Calculated properties

MgHf3Zr2N6 (No. 12); r²SCAN; resistivity–mean free path product along the worst axis 28.6 ×10⁻¹⁶ Ω m²
BaNiRhP2 (I-4m2); r²SCAN; per-atom electron population of the occupied Ba(5p) states 6.0; occupied Ba 5p band center relative to the Fermi level -13.98 eV; per-atom electron population of the occupied Ni(3d) states 8.9; occupied Ni 3d band center relative to the Fermi level -2.44 eV; per-atom electron population of the occupied Rh(4d) states 8.4; occupied Rh 4d band center relative to the Fermi level -3.74 eV